DFT results

formula, symmetry, system, theory, remark, "distance from the Cr atom to its nearest neighbour, O (charge -2) [Å]"
rhombohedral yttrium oxide fluoride, "R3̄m, no. 166", point defect Crᵢ, r²SCAN, this charge state isn't settled, 2.16